formula; space group; case; method; result
Ti2ON; R-3m, No. 166; -; r2SCAN meta-GGA; "D_calc 5.39 g/cm³; energy relative to competing phases 39 meV atom⁻¹; E_coh 6.58 eV/atom; density of states at the Fermi level 0.41 per eV per atom"
Bi3Zn2Ta3O14; R-3m, No. 166; -; HSE06 hybrid DFT; E_f -2.1 eV/atom
Co2SiP; P21/m; (101) surface, no spin; r2SCAN meta-GGA; E_vac − E_F 5.3 eV
LaYAl4; F-43m; -; r2SCAN meta-GGA; E_f -0.5 eV/atom